DFT results

[DFT (PBEsol)] Sr₃Ca₃As₄P₂ (space group P6̄2m), neutral P-on-As antisite, 36-atom supercell, elemental reference states: defect formation enthalpy ΔHf = 0.0 eV
[DFT (PBEsol)] LaNiGe (space group P4/nmm), neutral vacant Ge site, periodic cell with 24 atoms: electronic DOS in a window of about ±0.4 eV centered on the Fermi energy = 0.887 states/eV per atom
[r²SCAN+D3(BJ)] InGaSSe (space group C2/m), Ge at the Ga position, on 1 of 6 sublattice sites: substitution energy E_sub = 1.5 eV
[AM05] CaNiIn₂ (001) surface (space group Cmcm), 11.3 Å thin film (remark: doubtful: it includes the strain energy of another functional's geometry): E_surf = 1.2 J m⁻²